Ca2BiIrO6 (P21/c) by r2SCAN -> total ms (with SOC) 1.10 μB per formula unit
CaZrV2O8 (I-4m2), Ca on Zr's site, in the growth that favours it most by r²SCAN with HSE06 band edges (remark: further charges may be stable) -> defect formation enthalpy with the Fermi energy at midgap 1.87 eV
Sr3FeN3 (Cmcm) by r2SCAN -> rms displacement u_rms of Sr along [100] at T = 298 K 0.094 Å, square root of the b-axis mean-square displacement of Sr at 298 K 0.087 Å, u_rms of Sr along c at 298 K 0.085 Å, rms displacement u_rms of Fe along [100] at T = 298 K 0.085 Å, square root of the b-axis mean-square displacement of Fe at 298 K 0.072 Å, u_rms of Fe along c at 298 K 0.075 Å
KHgScCl6 (P-31c) by r²SCAN+rVV10 -> size of the Hg NMR quadrupolar coupling CQ 21.8 MHz, Hg NQR frequency ν_NQR (highest line) 10.9 MHz
V2O5 (Cc), Mn_{V} center, Wyckoff site 4a, (x, y, z) = (0, 0.13, 0), atomic chemical potentials minimizing the defect formation energy by r²SCAN with HSE06 band edges -> formation energy (charge +2, Fermi level at VBM) -1.39 eV, formation energy (charge +1, Fermi level at VBM) 0.20 eV, formation energy (charge 0, Fermi level at VBM) 1.95 eV, formation energy (charge -1, Fermi level at VBM) 4.36 eV, formation energy (charge -2, Fermi level at VBM) 6.86 eV
CeAuSn (P63/mmc), 197Au Mössbauer spectrum by r2SCAN -> QS(Au) 3.60 mm/s, electric field gradient Vzz at Au 34.0 ×10²¹ V/m², Au-site field-gradient asymmetry parameter 0.00
FeAuO (Cm) by r2SCAN -> single-crystal elastic constant C25 2.0 GPa
Fr2ZrW3O12 (C2), Al_{Zr} center, optimal growth conditions for forming the defect by r²SCAN with HSE06 band edges (remark: further charges may be stable) -> formation energy (charge +1, Fermi level at VBM) 0.38 eV
Ir2GaAl (P4/mmm) by r2SCAN -> electric field gradient Vzz at Ir -0.48 ×10²¹ V/m², Ir-site field-gradient asymmetry parameter 0.00, size of the Ir NMR quadrupolar coupling CQ 9.48 MHz, Ir NQR frequency ν_NQR (highest line) 4.74 MHz
Rb2NiMnS4 (Fddd) by r²SCAN+SOC -> magnetocrystalline anisotropy constant 0.067 MJ/m³, E_MCA 0.043 meV per magnetic atom
InSiS3 (C2/m), hole-type charge carriers by HSE06+SOC -> peak relaxation-time-normalized power factor at 300 K 14 ×10¹⁰ W/(m K² s), peak relaxation-time-normalized power factor at 600 K 22 ×10¹⁰ W/(m K² s), peak relaxation-time-normalized power factor at 900 K 26 ×10¹⁰ W/(m K² s)
C16H20Br6N6O2Re (P-1) by r²SCAN+SOC -> local orbital moment on Re with [1 −0.25 0.21] as the spin quantisation axis -0.056 Bohr magnetons, local orbital moment on Re with [−0.56 −0.15 1] as the spin quantisation axis -0.058 Bohr magnetons
BPSe4 (I-4) by HSE06+SOC -> thermopower S (undoped, c direction, 900 K) 138 μV K⁻¹
LaIrPdP2 (P4/nmm), 193Ir Mössbauer effect by r2SCAN -> QS(Ir) -1.13 mm/s, electric field gradient Vzz at Ir -7.35 ×10²¹ V/m², Ir-site field-gradient asymmetry parameter 0.00
AuAlSn (P4/nmm), 197Au Mössbauer spectrum by r2SCAN -> QS(Au) -1.03 mm/s, electric field gradient Vzz at Au -9.71 ×10²¹ V/m², Au-site field-gradient asymmetry parameter 0.00
NbS2F2 (P-1) by r²SCAN+rVV10 and r²SCAN -> electron polaron effective mass 4.3 m₀, hole polaron effective mass 11 m₀
BaAlSi5O2N7 (P1) by r2SCAN -> one-dimensional r.m.s. amplitude of vibration of barium atoms at 0 K 0.044 Å, one-dimensional r.m.s. amplitude of vibration of aluminum atoms at 0 K 0.042 Å, one-dimensional r.m.s. amplitude of vibration of silicon atoms at 0 K 0.039 Å, one-dimensional r.m.s. amplitude of vibration of oxygen atoms at 0 K 0.057 Å, one-dimensional r.m.s. amplitude of vibration of nitrogen atoms at 0 K 0.052 Å
YHfTiIr2 (I-4m2) by r2SCAN -> size of the Ir NMR quadrupolar coupling CQ 337 MHz, Ir NQR frequency ν_NQR (highest line) 169 MHz
Zr2OsSi2 (P4/mbm) by r2SCAN -> size of the Os NMR quadrupolar coupling CQ 3.15 MHz, Os NQR frequency ν_NQR (highest line) 1.58 MHz, electric field gradient Vzz at Si 2.13 ×10²¹ V/m²
PtF4 (Fdd2), Mn_{Pt} center by r²SCAN with HSE06 band edges -> E_CBM - E(0/-1) 0.47 eV
Ge2ON2(110) on Bi2Te3(0001) by r²SCAN+rVV10 with HSE06 band edges -> hole barrier from Ge2ON2 into Bi2Te3 -1.22 eV, electron barrier from Bi2Te3 into Ge2ON2 3.14 eV
BaAu2Ge2 (I4/mmm), 197Au Mössbauer effect by r2SCAN -> QS(Au) -0.13 mm/s, electric field gradient Vzz at Au -1.23 ×10²¹ V/m², Au-site field-gradient asymmetry parameter 0.00
La2Ir (P42/mnm), 193Ir Mössbauer effect by r2SCAN -> QS(Ir) -2.95 mm/s, electric field gradient Vzz at Ir -17.6 ×10²¹ V/m², Ir-site field-gradient asymmetry parameter 0.75
Zn3WN4 (Pmn21), Mn on Zn's site, site 4b at 0.25 0.33 0.5 by r²SCAN with HSE06 band edges -> E_CBM - E(0/-1) 0.10 eV